DFT results

We ran r2SCAN+rVV10 on a surface Cu atom (bonded to 9 Cu, and to C of the adsorbate; 0.1 Å above the adsorbate-free surface's top heavy atom; one of 6 alike) beside the adsorbed product of the step W(CO)5* → W(CO)4* + CO* (earlier: W(CO)6 dissociates at its bond to CO) on bare Cu(111) slab (surface coverage 1.14 nm⁻²) (remark: the product may have lower forms) and found that its shortest bond length Cu-Cu is 2.50 Å, its longest bond length Cu-Cu is 2.58 Å and its bond length Cu-C (to the adsorbate) is 2.04 Å.